First-principles data

With TPSS, we obtain for Ru2Co in C2/c (remark: doubtful: it includes the strain energy of another functional's geometry) an E_form of 0.1 eV per atom.
With PBEsol, we obtain for CoCu2Al3 in P4/mmm a magnetic moment of 0.1 μB per atom.
Calculations on Pt2Pd3Ge2Si3 in P3m1 with optB86b-vdW yield a theoretical energy gap of 0.0 eV.
With MACE-MPA-0 (machine-learned potential), we obtain for MnCrB7C in Pm a volume of 7 Å3/atom.
With PBE, we obtain for lutetium orthoniobate in P21 a volume of 12 Å3/atom.
Calculations on a 2D sheet of BiSbS3 with PBEsol+D3(BJ) (remark: doubtful) yield an ionization potential of 6.0 eV.
Calculations on Mn2OTe in Pmm2 with PET-OMat-S (machine-learned potential) (remark: doubtful: it relaxed to a cell whose proportions differ from the given one's by over 8%) yield a volume of 21 Å3/atom.
With PBEsol, we obtain for Mn2CoCuSb2 in R3m a magnetic moment of 1.3 μB per atom.
Calculations on LiC6 in P6/mmm (biaxially strained by +3% in the (0001) plane) with WC yield a volume of 9 Å3/atom.
With PET-MAD-S 1.6 (machine-learned potential), we obtain for TiNbSi4 in F222 a volume of 14 Å3/atom.
Calculations on Ba2ZrPbO6 in Fm-3m with MACE-MPA-0+D3(BJ) (machine-learned potential) yield a polycrystalline longitudinal sound velocity of 5.671 km/s, a transverse acoustic velocity v_T in polycrystalline form of 3.136 km/s and a θ_D from the mean sound velocity of 416.1 K.
Calculations on WMoSe3Te in P3m1 (-2.25% uniaxial strain along [11-20]) with rev-vdW-DF2 (remark: doubtful) yield a CBM effective mass of 0.52 m0.